Relaxed structures from a DFT study of interstitial H near the interface of pseudomorphic Ge on Si(001)

They can include metastable forms and reference structures, such as a clean host or a free molecule. Learned potentials proposed many of the starting structures, and made any amorphous part.

A periodic cell (Ge240HSi240, charge -1), relaxed in HSE06:
481
Lattice="12.174 12.174 0 -12.174 12.174 0 0 0 33.8162" pbc="T T T"
Ge -0.608 1.825 0.694
Ge 3.042 3.044 0.699
Ge -1.828 5.48 0.703
Ge 1.824 6.696 0.702
Ge -6.697 7.913 0.704
Ge 5.476 7.913 0.702
Ge -3.044 9.131 0.701
Ge 9.128 9.13 0.701
Ge 0.606 10.344 0.698
Ge -7.914 11.565 0.703
Ge 4.259 11.564 0.699
Ge -4.262 12.781 0.703
Ge 7.908 12.784 0.696
Ge -0.611 13.999 0.701
Ge 3.041 15.218 0.702
Ge -5.478 16.44 0.697
Ge 6.694 16.436 0.703
Ge -1.828 17.653 0.699
Ge 1.825 18.87 0.702
Ge 0.607 22.521 0.702
Ge -1.212 3.649 2.159
Ge 2.434 4.869 2.166
Ge -6.089 6.088 2.17
Ge 6.086 6.087 2.167
Ge -2.439 7.306 2.169
Ge 1.214 8.522 2.168
Ge -7.306 9.739 2.17
Ge 4.867 9.739 2.167
Ge -3.655 10.954 2.169
Ge 8.514 10.959 2.161
Ge -0.006 12.168 2.163
Ge 12.17 12.176 2.163
Ge -8.525 13.393 2.165
Ge 3.65 13.388 2.164
Ge -4.868 14.615 2.16
Ge 7.303 14.608 2.165
Ge -1.219 15.827 2.165
Ge 2.434 17.044 2.168
Ge -2.437 19.478 2.166
Ge 1.217 20.695 2.168
Ge -3.036 3.038 3.616
Ge 0.608 4.261 3.626
Ge 4.259 5.479 3.628
Ge -4.264 6.7 3.632
Ge -0.613 7.915 3.629
Ge 3.041 9.131 3.628
Ge -5.48 10.345 3.632
Ge 6.694 10.347 3.628
Ge -1.829 11.564 3.63
Ge 10.338 11.569 3.619
Ge -10.353 12.784 3.624
Ge 1.821 12.774 3.619
Ge -6.694 14.011 3.616
Ge 5.475 13.997 3.624
Ge -3.044 15.218 3.626
Ge 0.606 16.435 3.626
Ge 4.259 17.653 3.631
Ge -4.262 18.869 3.628
Ge -0.611 20.084 3.626
Ge 3.041 21.304 3.631
Ge 1.215 2.435 5.089
Ge -3.64 4.863 5.072
Ge 0 6.088 5.088
Ge 3.652 7.305 5.089
Ge -4.886 8.518 5.103
Ge 7.306 8.521 5.091
Ge -1.226 9.738 5.095
Ge -9.739 10.963 5.086
Ge 2.432 10.956 5.091
Ge -6.083 12.189 5.073
Ge 6.085 12.174 5.09
Ge -2.433 13.394 5.09
Ge 9.736 13.391 5.09
Ge 1.213 14.599 5.076
Ge -7.308 15.826 5.09
Ge 4.874 15.823 5.086
Ge -3.654 17.043 5.09
Ge -0.001 18.26 5.092
Ge 3.657 19.48 5.095
Ge -1.227 21.918 5.076
Ge -1.827 5.481 6.548
Ge -7.9 11.575 6.529
Ge -4.261 12.783 6.548
Ge 3.038 15.204 6.533
Ge 6.712 16.437 6.529
Ge 0.595 22.529 6.533
Ge -0.612 1.827 6.553
Ge 3.039 3.044 6.555
Ge 1.825 6.699 6.552
Ge -6.707 7.91 6.58
Ge 5.479 7.912 6.552
Ge -3.053 9.129 6.558
Ge 0.604 10.35 6.553
Ge 4.259 11.565 6.553
Ge 7.911 12.781 6.556
Ge -0.607 14.004 6.553
Ge -5.481 16.432 6.553
Ge -1.829 17.65 6.554
Ge 1.825 18.87 6.552
Ge -3.04 21.3 6.553
Ge -0.002 0 8.013
Ge -1.224 3.655 8.013
Ge 2.429 4.872 8.014
Ge 6.083 6.084 8.015
Ge -2.441 7.299 8.018
Ge 1.214 8.524 8.016
Ge 4.87 9.738 8.014
Ge -7.323 9.763 8.013
Ge -3.662 10.96 8.019
Ge 8.524 10.953 8.014
Ge -0.002 12.177 8.017
Ge -8.525 13.386 8.008
Ge 3.652 13.392 8.014
Ge -4.876 14.605 8.015
Ge 7.301 14.614 8.008
Ge -1.223 15.826 8.021
Ge 2.397 17.012 7.993
Ge 6.086 18.233 8.014
Ge -2.437 19.473 8.02
Ge 1.168 20.699 7.993
Ge -9.201 9.202 9.422
Ge 4.247 17.554 9.422
Ge 0.601 4.269 9.477
Ge 4.256 5.478 9.477
Ge -4.27 6.695 9.481
Ge -0.614 7.92 9.478
Ge 3.043 9.133 9.477
Ge -5.487 10.344 9.48
Ge 6.699 10.339 9.476
Ge -1.829 11.565 9.478
Ge 10.349 11.56 9.479
Ge -10.352 12.789 9.479
Ge 1.825 12.788 9.478
Ge -6.703 13.996 9.477
Ge 5.481 13.995 9.479
Ge -3.051 15.214 9.478
Ge 9.125 15.217 9.477
Ge 0.589 16.45 9.492
Ge -4.264 18.862 9.478
Ge -0.615 20.062 9.492
H -6.791 7.882 9.683
Ge 4.049 19.611 10.626
Ge 1.218 2.445 10.936
Ge -3.653 4.872 10.939
Ge -0.008 6.093 10.94
Ge 3.65 7.305 10.939
Ge -4.858 8.527 10.945
Ge 7.306 8.515 10.94
Ge -1.201 9.749 10.945
Ge 2.447 10.964 10.938
Ge -6.087 12.172 10.94
Ge 6.098 12.169 10.936
Ge -2.439 13.39 10.942
Ge 9.743 13.391 10.936
Ge 1.217 14.616 10.939
Ge -7.299 15.828 10.938
Ge -3.629 17.048 10.944
Ge -1.213 21.907 10.938
Ge -9.774 10.966 10.956
Ge 4.848 15.799 10.956
Ge 0.089 18.29 10.984
Ge 2.061 18.948 12.272
Ge -0.604 1.824 12.401
Ge -1.83 5.479 12.407
Ge 1.823 6.696 12.401
Ge 5.477 7.913 12.401
Ge -3.026 9.138 12.399
Ge 0.624 10.356 12.402
Ge -7.916 11.551 12.396
Ge 4.27 11.574 12.401
Ge -4.264 12.781 12.406
Ge 7.918 12.785 12.402
Ge -0.61 14.004 12.4
Ge -9.126 15.217 12.401
Ge 3.021 15.231 12.43
Ge -5.466 16.438 12.398
Ge 6.685 16.446 12.397
Ge -1.784 17.666 12.388
Ge -3.04 21.301 12.401
Ge 0.599 22.499 12.43
Ge -6.648 7.93 12.468
Ge 2.407 17.109 13.829
Ge 1.235 20.627 13.829
Ge -1.217 3.651 13.863
Ge 2.435 4.869 13.862
Ge -2.433 7.311 13.865
Ge 1.218 8.524 13.863
Ge -7.316 9.746 13.895
Ge 4.87 9.742 13.861
Ge -3.647 10.954 13.866
Ge 8.524 10.956 13.861
Ge 0.001 12.178 13.863
Ge 12.169 12.169 13.866
Ge -8.523 13.382 13.856
Ge 3.646 13.395 13.867
Ge -4.868 14.61 13.864
Ge 7.298 14.617 13.856
Ge -1.211 15.835 13.862
Ge 6.082 18.25 13.895
Ge -6.084 18.26 13.861
Ge -2.423 19.475 13.861
Ge 0.609 4.26 15.323
Ge 4.262 5.479 15.321
Ge -4.255 6.692 15.33
Ge -0.607 7.912 15.326
Ge 3.044 9.132 15.323
Ge 6.697 10.348 15.322
Ge -5.476 10.356 15.33
Ge -1.826 11.57 15.325
Ge 10.345 11.566 15.328
Ge -10.349 12.779 15.322
Ge 1.824 12.783 15.329
Ge -6.698 13.998 15.319
Ge 5.477 14.003 15.323
Ge -3.039 15.222 15.32
Ge 9.126 15.218 15.321
Ge 0.622 16.442 15.315
Ge 4.235 17.638 15.323
Ge -4.255 18.87 15.318
Ge -0.593 20.09 15.315
Ge 3.014 21.301 15.323
Ge 1.218 2.433 16.787
Ge -3.646 4.869 16.794
Ge 0.003 6.087 16.79
Ge 3.654 7.305 16.787
Ge -4.871 8.523 16.788
Ge 7.308 8.521 16.785
Ge -1.218 9.741 16.788
Ge -9.743 10.954 16.791
Ge 2.433 10.956 16.79
Ge -6.083 12.18 16.794
Ge 6.087 12.175 16.786
Ge -2.431 13.397 16.79
Ge 9.735 13.393 16.788
Ge 1.217 14.615 16.787
Ge -7.305 15.825 16.786
Ge 4.865 15.826 16.791
Ge -3.651 17.045 16.787
Ge -0.002 18.261 16.784
Ge 3.651 19.478 16.783
Ge -1.215 21.909 16.786
Si -0.61 1.826 18.192
Si 3.043 3.043 18.192
Si -1.821 5.477 18.197
Si 1.829 6.695 18.194
Si -6.699 7.913 18.191
Si 5.481 7.914 18.191
Si -3.045 9.131 18.192
Si 9.132 9.132 18.192
Si 0.607 10.347 18.195
Si -7.914 11.565 18.191
Si 4.261 11.566 18.192
Si -4.257 12.789 18.196
Si 7.911 12.784 18.194
Si -0.605 14.003 18.195
Si 3.042 15.215 18.196
Si -5.478 16.435 18.19
Si 6.695 16.436 18.192
Si -1.824 17.654 18.192
Si 1.826 18.87 18.19
Si 0.605 22.524 18.196
Si -0.003 0.001 19.546
Si -1.215 3.651 19.548
Si 2.436 4.869 19.546
Si -6.087 6.088 19.544
Si 6.088 6.087 19.544
Si -2.435 7.305 19.546
Si 1.217 8.521 19.546
Si -7.305 9.739 19.544
Si 4.87 9.739 19.544
Si -3.652 10.958 19.545
Si 8.52 10.957 19.545
Si -0.001 12.174 19.546
Si -8.522 13.391 19.545
Si 3.651 13.39 19.547
Si -4.868 14.612 19.547
Si 7.303 14.61 19.546
Si -1.217 15.828 19.546
Si 2.434 17.045 19.544
Si -2.435 19.479 19.545
Si 1.217 20.695 19.544
Si -3.044 3.043 20.903
Si 0.61 4.26 20.905
Si 4.262 5.478 20.903
Si -4.262 6.696 20.902
Si -0.609 7.913 20.904
Si -9.131 9.131 20.902
Si 3.044 9.131 20.903
Si -5.479 10.349 20.902
Si 6.695 10.349 20.904
Si -1.827 11.565 20.904
Si 10.346 11.566 20.904
Si -10.349 12.783 20.903
Si 1.825 12.782 20.905
Si -6.696 14.001 20.903
Si 5.477 14 20.904
Si -3.042 15.22 20.905
Si 0.609 16.436 20.904
Si 4.26 17.653 20.902
Si -4.261 18.87 20.903
Si -0.609 20.088 20.903
Si 1.218 2.434 22.262
Si -3.653 4.87 22.26
Si 0 6.087 22.261
Si 3.652 7.304 22.26
Si -4.87 8.522 22.259
Si 7.304 8.522 22.26
Si -1.218 9.739 22.261
Si -9.74 10.957 22.259
Si 2.434 10.956 22.261
Si -6.087 12.174 22.26
Si 6.086 12.175 22.261
Si -2.435 13.392 22.261
Si 9.738 13.392 22.261
Si 1.217 14.609 22.26
Si -7.304 15.826 22.261
Si 4.868 15.827 22.26
Si -3.652 17.045 22.261
Si 0 18.262 22.261
Si 3.652 19.479 22.259
Si -1.218 21.914 22.26
Si -0.609 1.826 23.617
Si 3.044 3.044 23.618
Si -1.827 5.478 23.617
Si 1.826 6.696 23.617
Si -6.696 7.914 23.616
Si 5.478 7.913 23.617
Si -3.044 9.13 23.617
Si 9.13 9.131 23.617
Si 0.608 10.348 23.618
Si -7.914 11.566 23.616
Si 4.26 11.566 23.618
Si -4.262 12.783 23.617
Si 7.912 12.783 23.618
Si -0.609 14.001 23.617
Si 3.043 15.218 23.617
Si -5.478 16.435 23.618
Si 6.695 16.435 23.617
Si -1.826 17.653 23.618
Si 1.826 18.871 23.617
Si 0.608 22.522 23.617
Si 0 0 24.974
Si -1.218 3.652 24.974
Si 2.434 4.87 24.974
Si -6.088 6.088 24.973
Si 6.086 6.087 24.974
Si -2.436 7.304 24.974
Si 1.217 8.522 24.974
Si -7.305 9.739 24.973
Si 4.869 9.739 24.974
Si -3.653 10.957 24.974
Si 8.521 10.957 24.974
Si -0.001 12.174 24.974
Si -8.522 13.391 24.974
Si 3.651 13.392 24.974
Si -4.87 14.609 24.974
Si 7.303 14.609 24.974
Si -1.218 15.827 24.974
Si 2.434 17.044 24.974
Si -2.435 19.479 24.974
Si 1.217 20.696 24.974
Si -3.045 3.044 26.331
Si 0.608 4.261 26.331
Si 4.26 5.479 26.331
Si -4.262 6.696 26.331
Si -0.61 7.913 26.331
Si -9.131 9.131 26.331
Si 3.043 9.131 26.331
Si -5.479 10.348 26.331
Si 6.695 10.348 26.331
Si -1.827 11.565 26.331
Si 10.347 11.566 26.331
Si -10.348 12.783 26.331
Si 1.825 12.783 26.331
Si -6.696 14 26.331
Si 5.477 14.001 26.331
Si -3.044 15.218 26.331
Si 0.608 16.436 26.331
Si 4.26 17.653 26.331
Si -4.262 18.87 26.331
Si -0.609 20.088 26.331
Si 1.217 2.435 27.688
Si -3.654 4.87 27.688
Si -0.001 6.087 27.688
Si 3.651 7.305 27.687
Si -4.871 8.522 27.688
Si 7.303 8.522 27.688
Si -1.219 9.739 27.688
Si -9.74 10.957 27.688
Si 2.434 10.957 27.688
Si -6.087 12.174 27.688
Si 6.086 12.174 27.688
Si -2.436 13.391 27.688
Si 9.738 13.392 27.688
Si 1.216 14.609 27.688
Si -7.305 15.826 27.688
Si 4.868 15.827 27.688
Si -3.653 17.044 27.688
Si -0.001 18.261 27.688
Si 3.651 19.479 27.688
Si -1.218 21.914 27.687
Si -0.61 1.826 29.045
Si 3.043 3.044 29.045
Si -1.828 5.478 29.044
Si 1.825 6.696 29.044
Si -6.697 7.913 29.045
Si 5.477 7.913 29.044
Si -3.045 9.13 29.045
Si 9.13 9.131 29.044
Si 0.607 10.348 29.045
Si -7.913 11.565 29.044
Si 4.26 11.566 29.045
Si -4.262 12.783 29.045
Si 7.912 12.783 29.045
Si -0.61 14 29.045
Si 3.042 15.218 29.045
Si -5.479 16.435 29.045
Si 6.694 16.435 29.045
Si -1.827 17.653 29.045
Si 1.825 18.87 29.045
Si 0.608 22.522 29.045
Si -0.001 0 30.402
Si -1.219 3.653 30.401
Si 2.433 4.87 30.401
Si -6.088 6.087 30.402
Si 6.085 6.088 30.401
Si -2.437 7.304 30.401
Si 1.216 8.521 30.401
Si -7.305 9.739 30.402
Si 4.868 9.739 30.401
Si -3.654 10.956 30.402
Si 8.521 10.957 30.401
Si -0.001 12.174 30.402
Si -8.522 13.391 30.401
Si 3.65 13.392 30.401
Si -4.871 14.609 30.402
Si 7.302 14.609 30.401
Si -1.219 15.826 30.402
Si 2.433 17.044 30.403
Si -2.435 19.48 30.401
Si 1.217 20.696 30.402
Si -3.046 3.045 31.759
Si 0.607 4.262 31.759
Si 4.259 5.479 31.759
Si -4.263 6.696 31.761
Si -0.61 7.912 31.758
Si -9.132 9.131 31.761
Si 3.042 9.13 31.759
Si -5.48 10.348 31.761
Si 6.694 10.348 31.759
Si -1.827 11.565 31.759
Si 10.347 11.565 31.759
Si -10.347 12.782 31.758
Si 1.824 12.783 31.76
Si -6.696 14 31.76
Si 5.475 14.001 31.759
Si -3.045 15.217 31.76
Si 0.607 16.435 31.76
Si 4.259 17.653 31.761
Si -4.262 18.872 31.758
Si -0.61 20.087 31.76
Si 1.218 2.435 33.108
Si -3.654 4.87 33.113
Si -0.002 6.087 33.113
Si 3.65 7.305 33.113
Si -4.872 8.522 33.114
Si 7.302 8.522 33.112
Si -1.22 9.737 33.11
Si -9.74 10.956 33.114
Si 2.433 10.955 33.111
Si -6.089 12.174 33.113
Si 6.083 12.174 33.109
Si -2.437 13.391 33.113
Si 9.737 13.392 33.11
Si 1.216 14.609 33.113
Si -7.305 15.827 33.111
Si 4.868 15.827 33.113
Si -3.652 17.046 33.109
Si -0.001 18.262 33.112
Si 3.651 19.479 33.113
Si -1.219 21.913 33.113
